Computed values

## gaseous Mn(SiH3)(CO)4, name: tetracarbonyl(silyl)manganese
binary-encounter-Bethe (BEB) theory on G0W0 levels//ωB97X-D3(BJ) results
remark: not checked against measurements
total electron-impact ionization cross section at 70 eV: 19.9 Å²
total electron-impact ionization cross section at 100 eV: 20.1 Å²
total electron-impact ionization cross section at 200 eV: 17.0 Å²
total electron-impact ionization cross section at 500 eV: 10.6 Å²
total electron-impact ionization cross section at 1000 eV: 6.57 Å²

## gaseous RuH2(PF3)2, name: dihydridobis(trifluorophosphine)ruthenium
binary-encounter-Bethe (BEB) theory on G0W0 levels//ωB97X-D3(BJ) results
remark: not checked against measurements
total electron-impact ionization cross section at 70 eV: 18.5 Å²
total electron-impact ionization cross section at 100 eV: 19.1 Å²
total electron-impact ionization cross section at 200 eV: 16.6 Å²
total electron-impact ionization cross section at 500 eV: 10.6 Å²
total electron-impact ionization cross section at 1000 eV: 6.62 Å²

## gaseous CCl2I, name: dichloroiodomethyl radical
binary-encounter-Bethe (BEB) theory on G0W0 levels//ωB97X-D3(BJ) results
remark: not checked against measurements
total electron-impact ionization cross section at 70 eV: 14.0 Å²
total electron-impact ionization cross section at 100 eV: 13.1 Å²
total electron-impact ionization cross section at 200 eV: 9.92 Å²
total electron-impact ionization cross section at 500 eV: 5.59 Å²
total electron-impact ionization cross section at 1000 eV: 3.33 Å²

## gaseous Al(OAc), name: (acetato)aluminium
binary-encounter-Bethe (BEB) theory on G0W0 levels//ωB97X-D3(BJ) results
remark: not checked against measurements
total electron-impact ionization cross section at 70 eV: 10.8 Å²
total electron-impact ionization cross section at 100 eV: 10.6 Å²
total electron-impact ionization cross section at 200 eV: 8.51 Å²
total electron-impact ionization cross section at 500 eV: 5.07 Å²
total electron-impact ionization cross section at 1000 eV: 3.10 Å²

## gaseous Sc(tBu)Cl2, name: (tert-butyl)dichloroscandium
binary-encounter-Bethe (BEB) theory on Hartree-Fock orbitals with an ωB97M-V threshold results
remark: not checked against measurements
total electron-impact ionization cross section at 70 eV: 20.0 Å²
total electron-impact ionization cross section at 100 eV: 19.3 Å²
total electron-impact ionization cross section at 200 eV: 15.2 Å²
total electron-impact ionization cross section at 500 eV: 8.86 Å²
total electron-impact ionization cross section at 1000 eV: 5.35 Å²

## gaseous [CuH]2, name: copper monohydride dimer
binary-encounter-Bethe (BEB) theory on G0W0 levels//ωB97X-D3(BJ) results
remark: not checked against measurements
total electron-impact ionization cross section at 70 eV: 8.69 Å²
total electron-impact ionization cross section at 100 eV: 9.12 Å²
total electron-impact ionization cross section at 200 eV: 8.69 Å²
total electron-impact ionization cross section at 500 eV: 6.30 Å²
total electron-impact ionization cross section at 1000 eV: 4.24 Å²

## gaseous WH2Cl, name: chlorodihydridotungsten
binary-encounter-Bethe (BEB) theory on G0W0 levels//ωB97X-D3(BJ) results
remark: not checked against measurements
total electron-impact ionization cross section at 70 eV: 10.4 Å²
total electron-impact ionization cross section at 100 eV: 9.88 Å²
total electron-impact ionization cross section at 200 eV: 7.57 Å²
total electron-impact ionization cross section at 500 eV: 4.33 Å²
total electron-impact ionization cross section at 1000 eV: 2.60 Å²

## gaseous ReCl5, name: rhenium pentachloride
binary-encounter-Bethe (BEB) theory on G0W0 levels//ωB97X-D3(BJ) results
remark: not checked against measurements
total electron-impact ionization cross section at 70 eV: 22.2 Å²
total electron-impact ionization cross section at 100 eV: 21.3 Å²
total electron-impact ionization cross section at 200 eV: 16.5 Å²
total electron-impact ionization cross section at 500 eV: 9.47 Å²
total electron-impact ionization cross section at 1000 eV: 5.69 Å²